DFT results

Within HSE06, In-for-As substitution near the interface of HfO2 with In-terminated InAs(001) (InAs side of interface 1 (upper cation-terminated (001) face, against HfO2), 8.2 Å deep, coordinated by 4 In) (remark: one site in one model; one charge is only metastable; this method missed its lab check) is found to have an ε_vert(0→-1) − E_VBM(InAs) of 0.92 eV, a relaxation energy after the vertical transition from charge 0 to -1 of 0.34 eV, an ε_vert(-1→0) − E_VBM(InAs) of 0.33 eV, a relaxation energy after the vertical transition from charge -1 to 0 of 0.26 eV and a configuration-coordinate difference ΔQ between the 0 and -1 charge states of 5.0 amu^½ Å.